Calculated properties

| Crystal | Space group | Case | Theory | Result |
|---|---|---|---|---|
| KHg₂F₆ | C2/m, no. 12 | - | r²SCAN+rVV10 | quadrupole coupling size (Hg) 238 MHz; highest NQR line (Hg) 125 MHz |
| Aurivillius-phase calcium bismuth tantalate | Cmc2₁, no. 36 | Ca-on-Bi antisite, in the growth that favours it most | r²SCAN with HSE06 band edges | formation energy with Fermi level in mid gap 0.19 eV |